First-principles data

When a two-dimensional structure of MoSeTe (space group Cm, No. 8) (1L nanosheet) is calculated with rev-vdW-DF2 (remark: doubtful), the ionization potential is 4.99 eV.